DFT results

## InGaZnO₄ in the amorphous phase, O atom (neighbours Ga at 1.86 Å (which has 4 O), Ga at 2.04 Å (5 O), In at 2.15 Å (6 O)), melt-quench model no. 3, without defects, 1 eV smearing, energy calibration from the experimental ZnO peak position
LAK with a full core hole on r²SCAN geometries results
remark: not checked against measurements; a learned potential made the glass
O K-edge absorption cross section at the 1st of 2 peaks: 0.94 Mb
cross section at the 2nd of 2 maxima in the O K-edge NEXAFS: 0.74 Mb